DFT results

Task: estimate the r2SCAN meta-GGA result for the Co-B pair (Co on Cu's site and interstitial B) in Cu (Fm-3m) (108-site supercell, 4.04 Å apart, sharing 1 host neighbour, B beside 6 Cu).
Answer: change in total relaxation volume on association of the two defects 0.0 Å^3, maximum host-atom displacement 0.16 Å, QTAIM atomic charge q(Co) 0.19 e, closest Co-Cu contact 2.47 Å, off-center displacement of Co 0.04 Å and QTAIM atomic charge q(B) -0.25 e